Calculations on Co5Ti in F-43m with r2SCAN (remark: doubtful) yield an incompressibility of 178 GPa.

Calculations on MoS8TiV2 in Pmm2 with rVV10 yield an incompressibility of 53 GPa.

Calculations on Zr2TiMoN4 in P2/m with PET-MAD-S 1.6 (machine-learned potential) yield an incompressibility of 248 GPa.

Calculations on GePd in P63/mmc with HSE06 yield an incompressibility of 137 GPa.

With PET-OMat-S (machine-learned potential), we obtain for CuSn5Sb4 in I4/mmm an incompressibility of 52 GPa.

Calculations on AlPt in R-3m (using the PtCu cell parameters) with PBEsol yield an incompressibility of 292 GPa.

Calculations on Zr2CoPtCu2In2 in P-4m2 with PBEsol yield an incompressibility of 154 GPa.

Calculations on Pd3Pt2Ni3 in R3m with PET-OMat-S (machine-learned potential) yield an incompressibility of 192 GPa.

With MACE-MPA-0 (machine-learned potential), we obtain for Al4Cu3Ru in P4/mmm an incompressibility of 141 GPa.

With PET-MAD-S 1.6 (machine-learned potential), we obtain for CaLiSeF in P4/nmm an incompressibility of 51 GPa.

With MACE-MPA-0+D3(BJ) (machine-learned potential), we obtain for In2O4Sr in I4/mmm an incompressibility of 110 GPa.

Calculations on Cd2O8Sn3 in C2/m with PBEsol yield an incompressibility of 111 GPa.

With r2SCAN, we obtain for Al5Cu4Ru in P4/mmm an incompressibility of 149 GPa.

With MACE-MPA-0 (machine-learned potential), we obtain for Hg2Mg4SeTe5 in Cm an incompressibility of 34 GPa.

With PET-OMat-S (machine-learned potential), we obtain for Co2MnNi in I-4m2 an incompressibility of 131 GPa.

With LDA, we obtain for As2Y3 in R-3m an incompressibility of 63 GPa.

Calculations on Ga4MoTiV in I-4m2 with PET-OMAD-S (machine-learned potential) yield an incompressibility of 141 GPa.

With PET-OMat-S (machine-learned potential), we obtain for BaLa2Pt in R-3m an incompressibility of 16 GPa.

Calculations on AlAs4Ga6Sb3 in Imm2 with PET-MAD-S 1.6 (machine-learned potential) yield an incompressibility of 59 GPa.

Calculations on MgCdS2 in P-4m2 with PBEsol+D3(BJ) yield an incompressibility of 62 GPa.

Calculations on Co4CuPd in Cm with MACE-MPA-0 (machine-learned potential) yield an incompressibility of 182 GPa.

With MACE-MPA-0 (machine-learned potential), we obtain for Au4CeIn2Y in P4/mmm an incompressibility of 75 GPa.

With MACE-MPA-0 (machine-learned potential), we obtain for Al6Ga2Rh in P-62m an incompressibility of 83 GPa.

With PBEsol, we obtain for Lu6O12Te in R-3 an incompressibility of 160 GPa.

Calculations on Co5NiSe8 in F-43m with MACE-MPA-0 (machine-learned potential) yield an incompressibility of 98 GPa.

With MACE-MPA-0 (machine-learned potential), we obtain for CaGeIn2O6 in R3 (60% unlike-species pairs, R3 ordering) an incompressibility of 96 GPa.

With MACE-MPA-0 (machine-learned potential), we obtain for In3LaO12Y4 in P-1 an incompressibility of 132 GPa.

With MACE-MPA-0 (machine-learned potential), we obtain for Pb3S4Sn in Cmmm (using the Pb3SnSe4 cell parameters) an incompressibility of 31 GPa.

With rev-vdW-DF2, we obtain for AsBrSe in P3m1 an incompressibility of 29 GPa.

With SevenNet-0 (machine-learned potential), we obtain for Ga5LaNi in P4/mmm an incompressibility of 76 GPa.

With PET-OMAD-S (machine-learned potential), we obtain for Cd2PbSe2Te in P3m1 an incompressibility of 56 GPa.

Calculations on AgC2Rb in P4/mmm with r2SCAN yield an incompressibility of 29 GPa.